First-principles data

Calculations on Zn2CaAs2 [P-3m1] with r²SCAN yield a square root of the per-axis mean-square displacement (MSD) of Ca at 0 K of 0.053 angstrom, a square root of the per-axis mean-square displacement (MSD) of Zn at 0 K of 0.048 angstrom and a square root of the per-axis mean-square displacement (MSD) of As at 0 K of 0.041 angstrom.